Calculated properties

Calculations on the direct conversion of solid Co2(CO)8 into Co2(CO)8 vapor (crystalline molecular solid, P21/m symmetry, primitive-cell Z = 4) with r2SCAN+rVV10//rev-vdW-DF2 (remark: the same calculation in rev-vdW-DF2 missed its lab check on differences between like compounds) yield a static sublimation energy (no vibrations) of 103.0 kJ/mol and a sublimation enthalpy at 298 K of 98.1 kJ/mol.
With r2SCAN ΔSCF on r2SCAN+rVV10 geometries, we obtain for a C atom (bonded to 3 H and N; C-N 1.45 Å; one of 2 alike) of intact adsorbed Ta(NMe2)5 on (111)-oriented CoSi2 with a bare surface ending in the atomic planes Si, Co, Si (θ = 0.91 nm⁻²) (remark: its lab check passed, but had no case like this; at best metastable, as a reacted form is lower; the hole is probably overscreened in this small cell; a charge-transfer final state, so the main line may lie higher) a core-level C 1s binding energy (from the Fermi level, calibrated to one measured line) of 286.89 eV.
Calculations on the reaction Rh(Cp)* + H* → Rh* + CpH* on Rh(211) with harmonic transition-state theory on r2SCAN+rVV10//rev-vdW-DF2 (remark: the same calculation in rev-vdW-DF2 missed its lab check on barriers; only an estimate, as no saddle converged; the slab's lower magnetic state isn't used) yield a log10 of the forward rate constant in s⁻¹ (200 °C, per site at unit coverages) of 2.8, a log10 of the forward rate constant in s⁻¹ (300 °C, per site at unit coverages) of 4.5, a log10 of the forward rate constant in s⁻¹ (400 °C, per site at unit coverages) of 5.8 and a log10 of the backward rate constant in s⁻¹ (300 °C, per site at unit coverages) of 10.3.
Calculations on the etch step (*GeCl)(*Si)2SiCl + HCl(g) → (*Si)2SiCl2 + *GeHCl (HCl breaking the Si-Ge dimer bond) on (100) surface of Si0.5Ge0.5 in the 2×1 reconstruction with one Cl at each end of every dimer (silicon atom with starting bonds of 2.05 Å to chlorine, 2.34 and 2.36 Å to silicon and 2.47 Å to germanium, losing the 2.47 Å bond, 1.22 nm² simulation cell) with rev-vdW-DF2//r2SCAN+rVV10 (remark: r2SCAN+rVV10 missed its lab check on barriers; one random arrangement of the alloy) yield an activation barrier (from the adsorbed state) of 1.54 eV, a transition-state energy (relative to the separated reactants) of 1.38 eV, a reverse barrier of 1.46 eV and an overall barrier (largest rise from any state to a later one) of 1.54 eV.
Calculations on the gas-phase electron-impact dissociative ionization NHBr + e⁻ → H⁺ + NBr + 2e⁻ with CCSD(T)//ωB97X-D3(BJ) (remark: not checked against measurements) yield a thermochemical threshold energy at 0 K of 17.00 eV.
With ωB97M-V/SMD//B3LYP-D4, we obtain for the aqueous cleavage of the Si-O bond of Si(OH)2-O in the ring Si(OH)2O(Si(OH)2O)2 (a cluster model of strained SiO2) by F⁻ (3 additional explicit water molecules, 1 M etchant, associative mechanism) (remark: this method missed its lab check) a Gibbs energy of the reactant complex relative to the separated reactants (25 °C) of -12.2 kJ/mol, a Gibbs energy of the first transition state relative to the separated reactants (Si-F forms, 25 °C) of 25.3 kJ/mol, a Gibbs energy of the intermediate relative to the separated reactants (adduct, 25 °C) of 1.7 kJ/mol, a Gibbs energy of the second transition state relative to the separated reactants (Si-O breaks, 25 °C) of 38.1 kJ/mol and a Gibbs energy of the product complex relative to the separated reactants (25 °C) of 12.6 kJ/mol.
With DD-r2SCAN, we obtain for indium on the tin site paired with an oxygen vacancy in rutile SnO2 [P42/mnm, no. 136] (minimum-energy configuration at every charge state) (remark: not checked against measurements) a lowest principal value of the elastic dipole (positive if it expands the crystal) (charge +1, Fermi level at the valence band top) of -2.0 eV, a middle principal value of the elastic dipole (positive if it expands the crystal) (charge +1, Fermi level at the valence band top) of 8.5 eV and a highest principal value of the elastic dipole (positive if it expands the crystal) (charge +1, Fermi level at the valence band top) of 12.1 eV.
Calculations on the reaction Si-H* + SiCl4 → Si-SiCl3* + HCl (ligand exchange on a hydrogen-ended surface) on Si(111):H (one H per top-layer Si) (in-plane supercell area of 1.15 nm²) with transition-state theory on r2SCAN+rVV10 (remark: not checked against measurements) yield a log10 of the rate constant of crossing the barrier in s⁻¹ (from the adsorbed state, 300 °C) of -10.1 and a log10 of the rate constant of crossing the barrier in s⁻¹ (from the adsorbed state, 400 °C) of -6.7.
With DFT (r2SCAN), we obtain for an O atom (bonded to 3 Ga; 2.74 Å from the defect) at an O vacancy holding two H (charge 0; as two H on metals; the missing O was bonded to 2 Ga and 1 Zn; nearest metals Ga at 1.9 Å, Zn at 1.9 Å, Ga at 2.2 Å, Ga at 2.8 Å and In at 3.6 Å) in amorphous In-Ga-Zn-O (In:Ga:Zn = 2:1:1) (remark: not checked against measurements; a learned potential made the glass; includes a lasting rearrangement of the glass; with the core hole its sign may differ) an initial-state O 1s binding-energy shift (relative to its element's mean in the defect-free film) of -0.08 eV and an initial-state O 1s binding-energy shift (relative to the same atom without the defect) of -0.51 eV.
Calculations on thermal ALD, film: CoSi, starting surface: CoSi(100), mixed Co/Si termination, pulse sequence: CoCl2, SiHCl3, H2 (doses: 10 Pa for 2 s then 100 Pa for 10 s then 100 Pa for 10 s, with 5 s purges) with a mean-field microkinetic model on optB88-vdW//rev-vdW-DF2 (worse than guessing on published processes) (remark: this model missed its lab check; growth from the precursor alone may be false; some by-products' volatility is assumed; the window has gaps; a dose's limit may be the assumed depth at some temperatures) yield a lowest temperature of the ALD window (scanned from 50 to 400 °C) of 175 °C and a highest temperature of the ALD window (scanned from 50 to 400 °C) of 400 °C.
With r2SCAN on PBEsol geometries, we obtain for amorphous WSi2 (melt-quenched) (remark: not fully relaxed; a learned potential made the glass) a rough share of the projected density of states at the Fermi level (on W) of 82 % and a rough share of the projected density of states at the Fermi level (on Si) of 18 %.
Calculations on interstitial O in loosely packed, low-density amorphous InGaZnO4 (4.75 g/cm³) (site with a peroxide configuration at q = 0, O–Zn = 2.01 Å and O–In = 2.25 Å on one O, O–Ga = 1.90 Å and O–In = 2.27 Å on the other) with hybrid DFT (HSE06) (remark: a learned potential made the glass; not checked against measurements, and a related check on crystals missed; a single hole may be bound too weakly; one site in one model; includes a lasting rearrangement of the glass; a lower form of another sort isn't counted) yield a transition level below conduction band (0/-1) of 0.58 eV, a transition level below conduction band (-1/-2) of 1.40 eV, a transition level above valence band (0/-1) of 2.01 eV and a transition level above valence band (-1/-2) of 1.18 eV.